{"compound": "reaction of H2O2 with Ga(OH)F(H2O)–OGa(OH)2(H2O) (model compound for Ga2O3) in water that cleaves the Ga–O linkage but not the reagent's O–O bond", "system": "3 further explicit waters, etchant at 1 mol/L, a path on which the metal first binds the new group", "method": "ωB97M-V/C-PCM//B3LYP-D4", "remark": "this method missed its lab check; the change with temperature is unreliable; the metal has fewer neighbors than in many solids, so may react far more easily than its film; the metal may hold too few waters; ωB97M-V's barriers on metals are below measured ones; forms with a further bridge, which can be much lower, were left out", "log10(k_Eyring/s⁻¹) per bond at 80 °C with 1 mol/L etchant": 6.9}
{"compound": "hydroxylated α-Al2O3(0001), with 15.3 bridging OH per nm²", "system": "band of the bend of OH bonded to two Al (one mode per cell) at the reacting site after the step O-H* + SiH3(NSi2H6) → O-SiH3* + disilazane, 1.4 nm² cell", "method": "r2SCAN+rVV10", "remark": "such values missed their lab check in r2SCAN+rVV10; the product may have lower forms", "harmonic frequency [cm⁻¹]": 873, "harmonic wavenumber after deuteration (H → D) [cm⁻¹]": 680}
{"compound": "monoclinic HfO2", "space_group": "P21/c", "system": "Ru on Hf's site, charge -3, spin 1/2, about C1 symmetry, nucleus: Hf with 7 O at 2.07 to 2.33 Å and 1 Ru at 2.67 Å, 2.67 Å from the atom with the most spin", "method": "r2SCAN on HSE06 geometries", "remark": "hardly checked against measurements for such a metal; this charge is never the stable one; the isotropic part lacks core polarization", "¹⁷⁷Hf isotropic hyperfine parameter a_iso [MHz]": -4.12, "axial hyperfine constant b of hafnium-177 with A∥ = a + 2b [MHz]": -0.31}
{"compound": "organosilicate glass (SiCOH) with two methyl groups to three Si (modelled as Si27C18O45H54)", "system": "reaction Si-CH3 + H2O → Si-OH + CH4 of one molecule with one Si-CH3 bond, at one 1.83 Å bond picked as typical, with the attacked Si bonded to 3 O and 1 C, and the leaving C to 3 H and 1 Si at angles of 108°, 111° and 113° to the bond", "method": "r2SCAN on r2SCAN+rVV10 geometries", "remark": "barely checked against measurements; the glass is a bond-switching model; probably about 0.2 eV too low, to judge by coupled cluster on molecules", "saddle-point energy (isolated molecule + pristine glass taken as zero) [eV]": 1.96, "activation barrier ΔE‡ referenced to the molecule's most stable precursor state at the bond [eV]": 2.27}
{"compound": "cubic diamond (C)", "system": "N interstitial defect (N_i), neutral, 1 unpaired electron", "method": "DFT-r2SCAN", "d_NN(N–C) [angstrom]": 1.27, "bond-stretching force constant k between N and its nearest C neighbor [eV/Å²]": 65.3, "N–C distance (2nd to 3rd nearest C atoms) [angstrom]": 1.38, "k_stretch(N–C) for the 2nd–3rd closest C atoms to N [eV/Å²]": 29.6}
{"compound": "C at the Σ9 (114)[1-10] symmetric tilt grain boundary in fcc Rh", "system": "one solute atom per 1.23 nm²", "method": "DFT-PBEsol", "remark": "the same calculation in r2SCAN missed its lab check", "E_seg at the most stable segregation site, relative to an interstitial site in bulk Rh (negative if bound) [eV]": -0.55}
{"compound": "InMe3 adsorbed on α-cristobalite SiO2(101) with 4.9 F per nm²", "system": "coverage 0.61 per nm², intact", "method": "r2SCAN+rVV10", "net atoms-in-molecules (Bader) charge on the adsorbate [e]": 0.03, "ΔE_vac on adsorption [eV]": 0.00}
{"compound": "clean a-InGaZnO4 slab", "system": "F atom (bonded to Mo; one of 4 alike) of intact adsorbed MoF6, coverage 0.86 per nm²", "method": "HSE06 ΔSCF on r2SCAN+rVV10 geometries", "remark": "its lab check passed, but had no case like this; one small patch, and a learned potential made the glass; partly dissociated, with a bond stretched by over 18%; a bond of the surface opens; less sure, as electrons probably drifted into a level that the hole pulls down", "F 1s core ionization energy (relative to the vacuum level of the surface with no adsorbate, calibrated using one experimental peak) [eV]": 691.22}
{"compound": "In-Zn-O in the amorphous phase (In:Zn at. ratio 1:1)", "system": "O atom (neighbours Zn at 2.01 Å (which has 4 O), In at 2.12 Å (5 O), In at 2.24 Å (5 O)), defect-free, quenched sample 1, 1 eV broadening, energy scale calibrated to ZnO's measured peak", "method": "LAK with a full core hole on r2SCAN geometries", "remark": "not checked against measurements; a learned potential made the glass", "oxygen K-edge photoabsorption cross section at peak 1 of 2 [Mb]": 1.01, "O K-edge absorption cross section at the 2nd of 2 peaks [Mb]": 0.59}
{"compound": "the reaction MoO2Cl2* → MoO2Cl* + Cl* on Mo(110) precovered with 6.2 O per nm²", "system": "1.12 nm² cell", "method": "harmonic transition-state theory on RPBE//rev-vdW-DF2", "remark": "the layer rearranges into a higher form than its reference, and a lower one may exist; no saddle, and the path may rise further; may be too fast, as any rise to the separated fragments isn't counted", "log10 γ (reaction probability per gas-phase collision with the surface, no blocking by the layer, 300 °C)": 0.0}
{"compound": "CdI2-type HfS2", "system": "N on the S site (NS)", "method": "r2SCAN+rVV10", "nitrogen Bader net charge at a total defect charge of -1 [e]": -1.63}
{"compound": "diamond cubic Si", "space_group": "Fd-3m", "system": "Co on Si's site", "experimental value": "Si (Fd-3m): defect level above the valence band 0.38 eV (for Co, donor, optical), defect level above the valence band 0.39 eV (for Co, acceptor)", "method": "G0W0@r2SCAN + r2SCAN relaxation energies", "remark": "less sure for a partly filled d or f shell; not converged with the cell's size; not checked against measurements", "transition level ε(+/0) measured from the VBM [eV]": 0.47, "transition level ε(0/-) measured from the VBM [eV]": 1.09}
{"compound": "bare (0001)-oriented ruthenium surface", "system": "intact adsorbed MeNH2, coverage 0.99 per nm²", "method": "r2SCAN on r2SCAN+rVV10 geometries", "electron work function (EWF) with adsorbate [eV]": 4.10}
{"compound": "single N-for-O substitution in an amorphous oxide with cation composition In:Ga:Zn = 3:1:1", "method": "HISS", "remark": "a learned potential made the glass; not checked against measurements, and a related check on crystals missed", "standard deviation over sites of the reaction energy for filling the O vacancy from ½N2 (charge 0 when empty, -1 when filled, Fermi level at the CBM) [eV]": 0.68}
{"compound": "W (110), bare", "system": "tricarbonyl(trimethylenemethane)ruthenium adsorbed on a full inhibitor layer of butylphosphonic acid (bound by BuPO3H2 → PC4H10O3* + ½ H2; 5.4 per nm²), less one molecule per cell,, 1.48 nm² cell, gas at 10 Pa", "method": "transition-state theory on rev-vdW-DF2//r2SCAN+rVV10", "remark": "not checked against measurements; the reference layer relaxed to a lower form; with estimated vibrations", "log10 θ_mol,eq (fractional, non-reactive) at 250 °C": -11.1}
{"compound": "single F-for-O substitution in an amorphous oxide with cation composition In:Ga:Zn = 2:3:1", "system": "at an O site originally bonded to Ga at 1.84 Å, Ga at 1.87 Å, In at 2.07 Å, Fermi level at the conduction band minimum, against ½F2 and ½O2", "method": "HISS", "remark": "a learned potential made the glass; not checked against measurements; one site in one model; includes a lasting rearrangement of the glass", "E^f (q = -1) [eV]": 0.88}